1. ordered Mg$_{0.5}$Zn$_{0.5}$SiN$_{2}$ (P2$_{1}$, No. 4), O incorporated on the N sublattice (O$_{N}$) (site 2 of 4), 1 in 16: r²SCAN substitution energy 0.27 eV
2. BaCd$_{2}$P$_{2}$ (P$\bar{3}$m1, No. 164), Sn incorporated on the P sublattice (Sn$_{P}$), 1 in 12: SevenNet-l3i5 (machine-learned potential) substitution energy 1.10 eV
3. epsilon-HfH2 (I4/mmm), Sn substituting for Hf, 1 in 16: r²SCAN substitution energy 4.53 eV
4. Sc3Al2N5 (R-3m), Zn substituting for Al, 1 in 8: GGA-PBE (remark: doubtful: it includes the strain energy of another functional's geometry) substitution energy 3.95 eV
5. ordered Cd$_{0.5}$Zn$_{0.5}$O (P3m1, No. 156), La incorporated on the Cd sublattice (La$_{Cd}$), 1 in 9: SevenNet-0 (machine-learned potential) substitution energy -4.67 eV
6. CdCr$_{2}$Se$_{4}$ (I4$_{1}$/amd, No. 141), Pb incorporated on the Cr sublattice (Pb$_{Cr}$), 1 in 8: WC (remark: doubtful: it includes the strain energy of another functional's geometry) substitution energy 0.87 eV
7. NbMoAl6 (P4/mmm), Si substituting for Al (next to 8 Al and 4 Mo), 1 in 24: PW91 (remark: doubtful: it includes the strain energy of another functional's geometry) substitution energy 0.43 eV
8. A15 Ti$_{3}$Ir (Pm$\bar{3}$n, No. 223), Pt incorporated on the Ir sublattice (Pt$_{Ir}$), 1 in 8: SevenNet-0 (machine-learned potential) substitution energy -0.05 eV
9. PtNiSi$_{2}$ (Pmn2$_{1}$, No. 31), Co incorporated on the Ni sublattice (Co$_{Ni}$), 1 in 8: r²SCAN (remark: doubtful: it includes the strain energy of another functional's geometry) substitution energy -0.06 eV
10. ilmenite NiTiO$_{3}$, Al incorporated on the Ni sublattice (Al$_{Ni}$), 1 in 8: GGA-PBE substitution energy -4.64 eV
11. Ti$_{3}$Si$_{3}$N$_{8}$ (P$\bar{6}$, No. 174), Al incorporated on the Ti sublattice (Al$_{Ti}$), 1 in 6: GGA-PBEsol substitution energy 1.68 eV
12. ordered Hf$_{0.5}$Zr$_{0.5}$SeTe (P$\bar{3}$m1, No. 164), In incorporated on the Hf sublattice (In$_{Hf}$), 1 in 4: rev-vdW-DF2 substitution energy 2.71 eV
13. LuVS$_{4}$ (I4$_{1}$/amd, No. 141), Hf incorporated on the vanadium sublattice (Hf$_{V}$), 1 in 6: GGA-PBEsol substitution energy -0.24 eV
14. tetragonal perovskite SrHfO$_{3}$, Pb incorporated on the Sr sublattice (Pb$_{Sr}$), 1 in 8: GGA-PBE substitution energy 4.12 eV
15. MnZnS$_{2}$ (P4/mmm, No. 123), Fe incorporated on the Mn sublattice (Fe$_{Mn}$), 1 in 8: SevenNet-l3i5 (machine-learned potential) substitution energy 1.03 eV
16. Sn3GeO8 (Cmmm), V substituting for Sn (site 1 of 2), 1 in 6: r²SCAN (remark: doubtful) substitution energy -2.13 eV